First-principles data

1. Co₂FeZn (space group P4/mmm): PET-OMat-S (machine-learned potential) (remark: without LO-TO splitting) highest zone-center phonon 289 cm-1
2. BeHg₃S₄ (space group I4̄2m), biaxially strained by -0.5% in the (001) plane: PET-OMAD-S (machine-learned potential) (remark: without LO-TO splitting) highest zone-center phonon 507 cm-1
3. Al₃As₂CuTe₂ (space group P4̄m2), same cell size and shape as CuGa₃As₂Te₂: HSE06 hybrid DFT (remark: without LO-TO splitting) highest zone-center phonon 382 cm-1
4. Ag₂CaS₂ (space group P3̄m1): r2SCAN meta-GGA (remark: without LO-TO splitting) highest zone-center phonon 260 cm-1